Task: estimate the r2SCAN meta-GGA result for Zr3Co4Ge2Si2 [Immm].
Answer: cell volume per atom 14.5 Å^3/atom